Computed values

formula, space group, theory, result, expt.
HfF₄, #141, r2SCAN meta-GGA, electron effective mass 10.00 m0, -
Bi₆Cr₂O₁₅, #37, r2SCAN meta-GGA, calculated minimum vertical band gap in the presence of SOC 2.60 eV, -
BaAuGa₂Ge, #119, r2SCAN meta-GGA, L* value 81; a* coordinate in CIELAB color space -2; b* 2; chroma in the CIE L*a*b* colour space 3, -
Sr₂ScRhO₆, #225, r2SCAN meta-GGA, highest zero-field quadrupole resonance frequency of the O nuclei 1.30 MHz, -
CuZnP, #156, r2SCAN meta-GGA, partial DOS of Cu 3d states at E_F per eV and Cu atom 0.093; partial DOS of Zn 3d states at E_F per eV and Zn atom 0.003; partial DOS of P 3p states at E_F per eV and P atom 0.17, -
LaPdSbO6, P312, r2SCAN meta-GGA, VB1–VB2 splitting 0.02 eV, -
Mg₃BiSb, #156, r2SCAN+rVV10, ΔE_hull 6 meV atom⁻¹; crystal binding energy relative to isolated atoms 2.55 eV atom⁻¹; mass per unit volume 5.02 g/cm³; formation energy E_f calculated with spin–orbit coupling (SOC) -0.382 eV atom⁻¹, -
KSCN, #57, r2SCAN meta-GGA, ΔE_hull 34 meV atom⁻¹; crystal binding energy relative to isolated atoms 4.58 eV atom⁻¹; mass per unit volume 1.92 g/cm³, density = 1.89 g/cm³ (orthorhombic)